Formula & Case & Method & Remark & Coverage-induced shift of the transition-state energy from its clean-surface value, both relative to the gas phase [eV] \\
\hline
cleavage of SiH$_4$* into SiH$_3$* and H* on CoSi(100) with Co/Si termination and 1.9 preadsorbed Cp per nm² & 1.56 nm² cell & RPBE//rev-vdW-DF2 & the clean surface's value is doubtful; the clean surface's cell may differ in width & 0.02 \\
conversion of adsorbed NH$_3$ to adsorbed NH$_2$ plus adsorbed hydrogen on Ir(111) covered beforehand by 1.9 hfac per nm² & 1.61 nm² cell, hfac: hexafluoroacetylacetonate & r2SCAN+rVV10//rev-vdW-DF2 & the same calculation in rev-vdW-DF2 missed its lab check on clean surfaces' barriers; the clean surface's cell may differ in width & 0.05 \\